Simulation summary

AM05 gives AlGaN₄Y₂ [I4̄] a computed smallest direct gap of 2.710 eV.
hybrid DFT (HSE06) predicts that Sr2AuP [R-3m] (remark: doubtful) has a hole mass (harmonic mean over directions) of 0.725 m_e.
DFT (r2SCAN) gives Mo₄Nb₃Ta [Pmmm] (under uniaxial strain of +0.8% in the [010] direction) a lattice constant a of 3.214 Å, a lattice constant b of 4.587 Å, a lattice constant c of 9.063 Å, a density of 10.48 g/cm³, a mean distance to the nearest neighbour of 2.775 Å and a shortest distance from Mo to its first shell of neighbours of 2.772 Å.
DFT (r2SCAN) predicts that HfInMg₂ [P4/mmm] has a volume of 21.0 Å³ per atom.
hybrid DFT (HSE06) gives barium hexafluorostannate [R3̄m] a computed smallest direct gap of 7.551 eV.
DFT (r2SCAN) predicts that K2Li4LaAcAs4 [C2/m] (+1% biaxial strain in the (001) plane, other dimensions held) has a lowest optical phonon at the zone centre (negative if imaginary) of 67.51 cm⁻¹, a mean electronic relative permittivity of 7.684 and a long-wavelength refractive index (mean over directions) of 2.772.
DFT-PBEsol predicts that Zr2VW [R-3m] has a density of states within about 0.4 eV of the Fermi level of 1.391 states/eV per atom and a largest spin moment on one atom of 1.922 μB.
DFT-PBEsol gives GaIr₂SiSr₂ [P4mm] (at the lattice parameters of Sr₂Ir₂GaGe) a resistivity from phonons at 300 K (in the basal plane) of 33.37 μΩ cm, a resistivity from phonons at 300 K (along c) of 23.38 μΩ cm, an electron-phonon coupling constant λ of 0.250 and an electrons' mean free path at 300 K of 7.670 nm.
PET-OMAD-S+D3(BJ) (machine-learned potential) predicts that LiPbBi [P4/nmm] has a shear modulus (Hill average) of 14.06 GPa, a Young's modulus (Hill average) of 38.04 GPa, an elastic constant C11 of 66.06 GPa, an elastic constant C12 of 38.43 GPa, an elastic constant C13 of 27.00 GPa and an elastic constant C33 of 70.24 GPa.
hybrid DFT (HSE06) predicts that aluminum thiophosphate [I4̄] has a computed band gap of 3.55 eV.
MACE-MPA-0 (machine-learned potential) predicts that Co₂GeLa₂Si [P4mm] has a bulk modulus of 51 GPa.
DFT-PBEsol gives wurtz-stannite CdCu₂S₄Si (under uniaxial strain of -0.75% in the [010] direction) (remark: doubtful) a mean electronic relative permittivity of 7.839 and a long-wavelength refractive index (mean over directions) of 2.800.